Task: estimate the r²SCAN+rVV10 result for Bi12HfO20 (I23).
Answer: incompressibility 66 GPa

Task: estimate the GGA-PBEsol result for Al12Zr35N25 (C2/m).
Answer: incompressibility 188 GPa

Q: What does r²SCAN give for ordered InAs0.6P0.4 (Cmc21)?
A: The incompressibility is 62 GPa.

Task: estimate the r²SCAN result for Ca5Pt2 (C2/c).
Answer: incompressibility 38 GPa

Task: estimate the r²SCAN+rVV10 result for Pd7PtIn2Al2 (Pmm2).
Answer: incompressibility 174 GPa

Task: estimate the r²SCAN result for MgTiPt2 (I4/mmm).
Answer: incompressibility 181 GPa

Task: estimate the r²SCAN result for Mn2Al (I4/mmm).
Answer: incompressibility 87 GPa

Task: estimate the r²SCAN result for ScWB2 (Cmcm).
Answer: incompressibility 195 GPa